Calculated properties

r2SCAN+rVV10 and r2SCAN gives ZnAl2TeSe3 (P1) (remark: signs depend on the cell's orientation) a piezoelectric matrix element d31 (strain-charge form) of -0.1 pC/N, a piezoelectric matrix element d32 (strain-charge form) of 0.0 pC/N, a piezoelectric matrix element d33 (strain-charge form) of -0.1 pC/N, a piezoelectric matrix element d34 (strain-charge form) of -0.4 pC/N, a piezoelectric matrix element d35 (strain-charge form) of -0.8 pC/N and a piezoelectric matrix element d36 (strain-charge form) of 3.0 pC/N.
r2SCAN and HSE06 gives RuOF3 (P212121) (remark: signs depend on the cell's orientation) a piezoelectric matrix element d14 (strain-charge form) of 2.0 pC/N, a piezoelectric matrix element d25 (strain-charge form) of 4.1 pC/N and a piezoelectric matrix element d36 (strain-charge form) of 2.5 pC/N.
r2SCAN+U and HSE06 predicts that monoclinic InMnTeO6 (No. 7) (remark: signs depend on the cell's orientation) has a piezoelectric matrix element d31 (strain-charge form) of -4.5 pC/N, a piezoelectric matrix element d32 (strain-charge form) of -4.5 pC/N, a piezoelectric matrix element d33 (strain-charge form) of 5.7 pC/N and a piezoelectric matrix element d35 (strain-charge form) of 2.4 pC/N.
DFT-r2SCAN predicts that Nd2WO6 (P212121) (remark: signs depend on the cell's orientation) has a piezoelectric matrix element d14 (strain-charge form) of 0.5 pC/N, a piezoelectric matrix element d25 (strain-charge form) of 11.2 pC/N and a piezoelectric matrix element d36 (strain-charge form) of -2.4 pC/N.
r2SCAN and HSE06 gives Ba2CuGe2O7 (P-421m) (remark: signs depend on the cell's orientation) a piezoelectric matrix element d14 (strain-charge form) of 9.0 pC/N and a piezoelectric matrix element d36 (strain-charge form) of -1.2 pC/N.
r2SCAN+rVV10 and r2SCAN gives MgCdTe2 (R3m) (remark: signs depend on the cell's orientation) a piezoelectric matrix element d15 (strain-charge form) of 2.3 pC/N, a piezoelectric matrix element d22 (strain-charge form) of 2.9 pC/N, a piezoelectric matrix element d31 (strain-charge form) of 2.0 pC/N and a piezoelectric matrix element d33 (strain-charge form) of -4.2 pC/N.
DFT-r2SCAN gives orthorhombic Ga4SrO7 (No. 31) (remark: signs depend on the cell's orientation) a piezoelectric matrix element d15 (strain-charge form) of 9.1 pC/N, a piezoelectric matrix element d24 (strain-charge form) of 16.9 pC/N, a piezoelectric matrix element d31 (strain-charge form) of -2.9 pC/N, a piezoelectric matrix element d32 (strain-charge form) of -3.2 pC/N and a piezoelectric matrix element d33 (strain-charge form) of 30.8 pC/N.
DFT-r2SCAN gives monoclinic ScAgP2O7 (No. 5) (remark: signs depend on the cell's orientation) a piezoelectric matrix element d14 (strain-charge form) of -8.7 pC/N, a piezoelectric matrix element d16 (strain-charge form) of 22.5 pC/N, a piezoelectric matrix element d21 (strain-charge form) of 1.0 pC/N, a piezoelectric matrix element d22 (strain-charge form) of -1.1 pC/N, a piezoelectric matrix element d23 (strain-charge form) of 0.4 pC/N and a piezoelectric matrix element d25 (strain-charge form) of 1.6 pC/N.
DFT-r2SCAN gives cubic RuSeS (No. 198) (remark: signs depend on the cell's orientation) a piezoelectric matrix element d14 (strain-charge form) of 0.4 pC/N.
r2SCAN+U and HSE06 predicts that MgMn2Si4O12 (C2) (remark: signs depend on the cell's orientation) has a piezoelectric matrix element d34 (strain-charge form) of -1.0 pC/N and a piezoelectric matrix element d36 (strain-charge form) of -3.3 pC/N.
r2SCAN+U and HSE06 gives monoclinic BaMo2O14P3 (No. 9) (remark: signs depend on the cell's orientation) a piezoelectric matrix element d31 (strain-charge form) of -0.1 pC/N, a piezoelectric matrix element d32 (strain-charge form) of -0.5 pC/N, a piezoelectric matrix element d33 (strain-charge form) of -0.2 pC/N and a piezoelectric matrix element d35 (strain-charge form) of 2.4 pC/N.
DFT-r2SCAN predicts that tetragonal B4CO4 (No. 82) (remark: signs depend on the cell's orientation) has a piezoelectric matrix element d14 (strain-charge form) of 1.6 pC/N, a piezoelectric matrix element d15 (strain-charge form) of -2.0 pC/N, a piezoelectric matrix element d31 (strain-charge form) of -1.0 pC/N and a piezoelectric matrix element d36 (strain-charge form) of 1.4 pC/N.
r2SCAN+rVV10 and r2SCAN gives CIPS (InCuP2S6) (remark: signs depend on the cell's orientation) a piezoelectric matrix element d11 (strain-charge form) of 1.8 pC/N, a piezoelectric matrix element d12 (strain-charge form) of -1.9 pC/N, a piezoelectric matrix element d13 (strain-charge form) of 1.5 pC/N, a piezoelectric matrix element d15 (strain-charge form) of 8.3 pC/N, a piezoelectric matrix element d24 (strain-charge form) of 6.3 pC/N and a piezoelectric matrix element d26 (strain-charge form) of -3.9 pC/N.
DFT-r2SCAN gives tetragonal TaIrO4 (No. 109) (remark: signs depend on the cell's orientation) a piezoelectric matrix element d15 (strain-charge form) of -5.6 pC/N, a piezoelectric matrix element d31 (strain-charge form) of -2.3 pC/N and a piezoelectric matrix element d33 (strain-charge form) of 6.1 pC/N.
DFT-r2SCAN gives triclinic Ti3Sc4O12 (No. 1) (remark: signs depend on the cell's orientation) a piezoelectric matrix element d11 (strain-charge form) of -2.9 pC/N, a piezoelectric matrix element d12 (strain-charge form) of -6.4 pC/N, a piezoelectric matrix element d13 (strain-charge form) of 2.2 pC/N, a piezoelectric matrix element d14 (strain-charge form) of 0.9 pC/N, a piezoelectric matrix element d15 (strain-charge form) of 1.7 pC/N and a piezoelectric matrix element d16 (strain-charge form) of 11.4 pC/N.
DFT-r2SCAN gives orthorhombic BaSi6ON8 (No. 44) (remark: signs depend on the cell's orientation) a piezoelectric matrix element d15 (strain-charge form) of 4.0 pC/N, a piezoelectric matrix element d24 (strain-charge form) of -4.2 pC/N, a piezoelectric matrix element d31 (strain-charge form) of 3.9 pC/N, a piezoelectric matrix element d32 (strain-charge form) of -2.9 pC/N and a piezoelectric matrix element d33 (strain-charge form) of 1.7 pC/N.
DFT-r2SCAN predicts that monoclinic RhGeS (No. 4) (remark: signs depend on the cell's orientation) has a piezoelectric matrix element d14 (strain-charge form) of -0.4 pC/N, a piezoelectric matrix element d16 (strain-charge form) of -1.0 pC/N, a piezoelectric matrix element d21 (strain-charge form) of -0.3 pC/N, a piezoelectric matrix element d22 (strain-charge form) of -0.6 pC/N, a piezoelectric matrix element d23 (strain-charge form) of 0.3 pC/N and a piezoelectric matrix element d25 (strain-charge form) of 1.9 pC/N.
DFT-r2SCAN predicts that gamma-AlLiSiO4 (remark: signs depend on the cell's orientation) has a piezoelectric matrix element d11 (strain-charge form) of -1.5 pC/N, a piezoelectric matrix element d12 (strain-charge form) of 0.6 pC/N, a piezoelectric matrix element d13 (strain-charge form) of 0.6 pC/N, a piezoelectric matrix element d15 (strain-charge form) of -1.6 pC/N, a piezoelectric matrix element d24 (strain-charge form) of -1.5 pC/N and a piezoelectric matrix element d26 (strain-charge form) of 3.7 pC/N.
r2SCAN+U and HSE06 gives triclinic Mo2Gd5O12 (No. 1) (remark: signs depend on the cell's orientation) a piezoelectric matrix element d11 (strain-charge form) of -2.0 pC/N, a piezoelectric matrix element d12 (strain-charge form) of -1.1 pC/N, a piezoelectric matrix element d13 (strain-charge form) of 1.9 pC/N, a piezoelectric matrix element d14 (strain-charge form) of -2.6 pC/N, a piezoelectric matrix element d15 (strain-charge form) of 0.9 pC/N and a piezoelectric matrix element d16 (strain-charge form) of -0.9 pC/N.
r2SCAN and HSE06 predicts that orthorhombic Cu2Y2O5 (No. 33) (remark: signs depend on the cell's orientation) has a piezoelectric matrix element d15 (strain-charge form) of -0.1 pC/N, a piezoelectric matrix element d24 (strain-charge form) of -0.2 pC/N, a piezoelectric matrix element d31 (strain-charge form) of 0.7 pC/N, a piezoelectric matrix element d32 (strain-charge form) of 0.1 pC/N and a piezoelectric matrix element d33 (strain-charge form) of 0.0 pC/N.
DFT-r2SCAN gives CaZn2WN4 (Pmn21) (remark: signs depend on the cell's orientation) a piezoelectric matrix element d15 (strain-charge form) of 0.8 pC/N, a piezoelectric matrix element d24 (strain-charge form) of 14.6 pC/N, a piezoelectric matrix element d31 (strain-charge form) of 3.9 pC/N, a piezoelectric matrix element d32 (strain-charge form) of 1.5 pC/N and a piezoelectric matrix element d33 (strain-charge form) of -6.9 pC/N.
DFT-r2SCAN predicts that monoclinic AlGaBaO4 (No. 5) (remark: signs depend on the cell's orientation) has a piezoelectric matrix element d34 (strain-charge form) of 2.6 pC/N and a piezoelectric matrix element d36 (strain-charge form) of 5.4 pC/N.
r2SCAN and HSE06 gives monoclinic CuP3O9 (No. 9) (remark: signs depend on the cell's orientation) a piezoelectric matrix element d31 (strain-charge form) of -0.2 pC/N, a piezoelectric matrix element d32 (strain-charge form) of -0.7 pC/N, a piezoelectric matrix element d33 (strain-charge form) of 0.6 pC/N and a piezoelectric matrix element d35 (strain-charge form) of 1.7 pC/N.
r2SCAN+U and HSE06 gives InV3O8 (P1) (remark: signs depend on the cell's orientation) a piezoelectric matrix element d21 (strain-charge form) of 8.3 pC/N, a piezoelectric matrix element d22 (strain-charge form) of -4.6 pC/N, a piezoelectric matrix element d23 (strain-charge form) of -3.5 pC/N, a piezoelectric matrix element d24 (strain-charge form) of 4.4 pC/N, a piezoelectric matrix element d25 (strain-charge form) of 2.1 pC/N and a piezoelectric matrix element d26 (strain-charge form) of -1.8 pC/N.